Computed values

Formula, Space group, System, Theory, Remark, Result
wurtzite GaN, P63mc, "In on Ga's site next to a vacancy of Ga, net spin 2 μB at charge -1 and 1 μB at charge -2, in a metastable form at charge -2", r²SCAN, "the carrier moves to other atoms on the way, and a lower barrier may exist; such barriers missed their lab check, and real ones can be far lower", "height of the crossing point above the initial-state minimum in the configuration coordinate diagram, electron capture at q = -1 0.46 eV; electron capture barrier from Marcus theory (initial charge state -1) 0.25 eV"
α-quartz SiO2, P3_221, "complex formed by a S-on-O substitution and a H interstitial, net magnetization 1 μB (q = 0), 0 μB (q = -1), metastable geometry for q = 0", HSE, "one charge is never the lowest (negative U); from an extrapolated curve; such barriers missed their lab check, and real ones can be far lower", classical hole capture barrier at charge -1 from the configuration coordinate diagram 2.36 eV
cubic Y2O3, -, "Cu-on-Y substitution, Y site surrounded by 6 O atoms averaging 2.28 Å away, m_tot(q = +1) = 1 μB, m_tot(q = 0) = 2 μB, q = 0 not in its ground-state configuration", DD-r²SCAN, "the host also self-traps holes; from an extrapolated curve; such barriers missed their lab check, and real ones can be far lower", classical hole capture barrier at charge 0 from the configuration coordinate diagram 0.04 eV
α-Al2O3, -, "La-on-Al substitution, total spin moment of 2 μB in the +2 charge state and 1 μB in the +1 charge state", HISS, "the carrier changes its orbital on the way; from an extrapolated curve; such barriers missed their lab check, and real ones can be far lower", classical hole capture barrier at charge +1 from the configuration coordinate diagram 0.09 eV
cubic BAs, -, "Ni-on-B substitution, total spin moment of 3 μB in the 0 charge state and 2 μB in the -1 charge state", HSE, "from an extrapolated curve; such barriers missed their lab check, and real ones can be far lower", "height of the crossing point above the initial-state minimum in the configuration coordinate diagram, electron capture at q = 0 1.95 eV"
3C-SiC, F-43m, "Co on Si's site, net spin 0 μB at charge +1 and 1 μB at charge 0", HISS, "from an extrapolated curve; such barriers missed their lab check, and real ones can be far lower", "height of the crossing point above the initial-state minimum in the configuration coordinate diagram, electron capture at q = +1 1.50 eV"
tetragonal SrTiO3, I4/mcm, "Os on Ti's site, net spin 2 μB at charge 0 and 1 μB at charge -1", DD-r²SCAN, "the carrier changes its orbital on the way; depends on the cell's size; may include a distortion of the host itself; such barriers missed their lab check, and real ones can be far lower", "height of the crossing point above the initial-state minimum in the configuration coordinate diagram, electron capture at q = 0 0.00 eV; electron capture barrier from Marcus theory (initial charge state 0) 0.00 eV; nonradiative hole capture barrier in the Marcus approximation, charge state -1 before capture 2.04 eV"
zincblende SiGe, -, "complex formed by a vacant Si site and an O interstitial, ordered alloy, total magnetic moment 1 μB for q = -1 and 0 μB for q = -2", DD-r²SCAN, "the same atoms are lower as another defect; from an extrapolated curve; such barriers missed their lab check, and real ones can be far lower", classical hole capture barrier at charge -2 from the configuration coordinate diagram 1.42 eV
hexagonal La2O3, P-3m1, "Co on La's site, net spin 5 μB at charge +3 and 6 μB at charge +2", HISS, "the same atoms are lower as another defect; may be a broken-symmetry spin state; the spin is unsure; the host also self-traps holes; such barriers missed their lab check, and real ones can be far lower", "classical hole capture barrier at charge +2 from the configuration coordinate diagram 0.00 eV; nonradiative hole capture barrier in the Marcus approximation, charge state +2 before capture 0.00 eV"
zincblende ZnSe, -, "H interstitial, total spin moment of 1 μB in the 0 charge state and 0 μB in the -1 charge state", HISS, "one charge is never the lowest (negative U); one vibration describes it poorly; such barriers missed their lab check, and real ones can be far lower", "height of the crossing point above the initial-state minimum in the configuration coordinate diagram, electron capture at q = 0 0.07 eV; electron capture barrier from Marcus theory (initial charge state 0) 0.03 eV; nonradiative hole capture barrier in the Marcus approximation, charge state -1 before capture 0.03 eV"
monoclinic HfO2, P21/c, "Y on Hf's site next to interstitial H, net spin 1 μB at charge -1 and 0 μB at charge -2, in a metastable form at charge -1", HISS, "one charge is never the lowest (negative U); the pair isn't bound at some charges; the host also self-traps holes; such barriers missed their lab check, and real ones can be far lower", "classical hole capture barrier at charge -2 from the configuration coordinate diagram 0.65 eV; nonradiative hole capture barrier in the Marcus approximation, charge state -2 before capture 0.24 eV"
h-BN, P6_3/mmc, "O-on-N substitution, total spin moment of 0 μB in the +1 charge state and 1 μB in the 0 charge state", HSE, "the carrier changes its orbital on the way; from an extrapolated curve; such barriers missed their lab check, and real ones can be far lower", "height of the crossing point above the initial-state minimum in the configuration coordinate diagram, electron capture at q = +1 0.02 eV; electron capture barrier from Marcus theory (initial charge state +1) 0.06 eV; nonradiative hole capture barrier in the Marcus approximation, charge state 0 before capture 2.43 eV"
diamond cubic Si, Fd-3m, "complex formed by a Zn substitutional and a Cr interstitial, total spin moment of 4 μB in the 0 charge state and 5 μB in the -1 charge state", HISS, "the carrier changes its orbital on the way; such barriers missed their lab check, and real ones can be far lower", "height of the crossing point above the initial-state minimum in the configuration coordinate diagram, electron capture at q = 0 0.24 eV; electron capture barrier from Marcus theory (initial charge state 0) 0.20 eV; nonradiative hole capture barrier in the Marcus approximation, charge state -1 before capture 2.29 eV"
zincblende InP, F-43m, "Ag-on-In substitution, total spin moment of 1 μB in the -1 charge state and 0 μB in the -2 charge state", HISS, "such barriers missed their lab check, and real ones can be far lower", "height of the crossing point above the initial-state minimum in the configuration coordinate diagram, electron capture at q = -1 0.72 eV; electron capture barrier from Marcus theory (initial charge state -1) 0.99 eV; nonradiative hole capture barrier in the Marcus approximation, charge state -2 before capture 0.53 eV"
monoclinic Ga2O3, -, "complex formed by a S-on-O substitution and a vacant O site, O sites with 3 Ga ligands, mean bond length 1.91 Å, and 4 Ga ligands, mean bond length 2.01 Å, net spin moment 1 μB when the charge is +3 and 0 μB when it is +2", HISS, "one charge is never the lowest (negative U); the same atoms are lower as another defect; the pair isn't bound at some charges; the host also self-traps holes; such barriers missed their lab check, and real ones can be far lower", "classical hole capture barrier at charge +2 from the configuration coordinate diagram 0.02 eV; nonradiative hole capture barrier in the Marcus approximation, charge state +2 before capture 0.04 eV"
bixbyite In2O3, Ia-3, "Ca-on-In substitution, In site in a shell of 6 O, mean radius 2.18 Å, charge states 0 and -1 with net moments of 1 μB and 0 μB respectively", DD-r²SCAN, "the same atoms are lower as another defect; such barriers missed their lab check, and real ones can be far lower", "height of the crossing point above the initial-state minimum in the configuration coordinate diagram, electron capture at q = 0 0.17 eV"
wurtzite ZnO, P6_3mc, "complex formed by a Sn-on-Zn substitution and a H interstitial, net magnetization 0 μB (q = +3), 1 μB (q = +2), metastable geometry for q = +3", DD-r²SCAN, "one charge is never the lowest (negative U); the pair isn't bound at some charges; one vibration describes it poorly; from an extrapolated curve; such barriers missed their lab check, and real ones can be far lower", "height of the crossing point above the initial-state minimum in the configuration coordinate diagram, electron capture at q = +3 0.07 eV"
ZB GaAs, -, "complex formed by a Si-on-As substitution and a vacant As site, net magnetization 1 μB (q = -1), 0 μB (q = -2), metastable geometry for q = -1", HISS, "one charge is never the lowest (negative U); the pair isn't bound at some charges; one vibration describes it poorly; such barriers missed their lab check, and real ones can be far lower", "height of the crossing point above the initial-state minimum in the configuration coordinate diagram, electron capture at q = -1 0.02 eV; electron capture barrier from Marcus theory (initial charge state -1) 0.02 eV; nonradiative hole capture barrier in the Marcus approximation, charge state -2 before capture 0.16 eV"
wurtzite AlN, P6_3mc, "complex formed by a Be-on-Al substitution and a vacant N site, total spin moment of 1 μB in the +1 charge state and 0 μB in the 0 charge state", DD-r²SCAN, "such barriers missed their lab check, and real ones can be far lower", "height of the crossing point above the initial-state minimum in the configuration coordinate diagram, electron capture at q = +1 2.22 eV; electron capture barrier from Marcus theory (initial charge state +1) 2.03 eV; classical hole capture barrier at charge 0 from the configuration coordinate diagram 0.40 eV; nonradiative hole capture barrier in the Marcus approximation, charge state 0 before capture 0.28 eV"
zincblende GaSb, F-43m, "O-on-Sb substitution, net magnetization 1 μB (q = 0), 0 μB (q = -1), metastable geometry for q = -1", r²SCAN, "one charge is never the lowest (negative U); such barriers missed their lab check, and real ones can be far lower", "height of the crossing point above the initial-state minimum in the configuration coordinate diagram, electron capture at q = 0 0.02 eV; electron capture barrier from Marcus theory (initial charge state 0) 0.02 eV; nonradiative hole capture barrier in the Marcus approximation, charge state -1 before capture 0.02 eV"
beta-Si3N4, -, "complex formed by a C-on-Si substitution and a C-on-Si substitution, net magnetization 0 μB (q = -2), 1 μB (q = -3), metastable geometry for q = -2", HSE, "it has rearranged away from the named sites; one charge is never the lowest (negative U); the carrier changes its orbital on the way; one vibration describes it poorly; from an extrapolated curve; such barriers missed their lab check, and real ones can be far lower", "height of the crossing point above the initial-state minimum in the configuration coordinate diagram, electron capture at q = -2 0.18 eV"
InGaZnO4, P2/m, "complex formed by a Zn-on-Ga antisite and a vacant Ga site, ordered cations, spin moment of 2 μB in the 0 charge state and 1 μB in the -1 charge state", HSE, "the carrier changes its orbital on the way; one vibration describes it poorly; such barriers missed their lab check, and real ones can be far lower", "height of the crossing point above the initial-state minimum in the configuration coordinate diagram, electron capture at q = 0 0.02 eV; electron capture barrier from Marcus theory (initial charge state 0) 0.00 eV; nonradiative hole capture barrier in the Marcus approximation, charge state -1 before capture 0.00 eV"
diamond-cubic Ge, Fd-3m, "Tc substitutional, total spin moment of 1 μB in the 0 charge state and 0 μB in the -1 charge state", r²SCAN, "one charge would lose its carrier to a band; such barriers missed their lab check, and real ones can be far lower", "height of the crossing point above the initial-state minimum in the configuration coordinate diagram, electron capture at q = 0 0.92 eV; electron capture barrier from Marcus theory (initial charge state 0) 1.17 eV; classical hole capture barrier at charge -1 from the configuration coordinate diagram 0.08 eV; nonradiative hole capture barrier in the Marcus approximation, charge state -1 before capture 0.08 eV"
tetragonal GeO2, -, "Ir-on-Ge substitution, total spin moment of 1 μB in the 0 charge state and 0 μB in the -1 charge state", HSE, "such barriers missed their lab check, and real ones can be far lower", "height of the crossing point above the initial-state minimum in the configuration coordinate diagram, electron capture at q = 0 0.02 eV; electron capture barrier from Marcus theory (initial charge state 0) 0.02 eV; classical hole capture barrier at charge -1 from the configuration coordinate diagram 1.44 eV; nonradiative hole capture barrier in the Marcus approximation, charge state -1 before capture 1.39 eV"